layered hexagonal GaN (layers constrained to be planar) co-doped with 4.17% Be on the cation sublattice and 4.17% O on the anion sublattice, fully relaxed Ga46Be2N46O2 supercell, one special quasi-random structure by r2SCAN+rVV10 => O effective coordination number 2.5, mean bond length around O 1.817 Å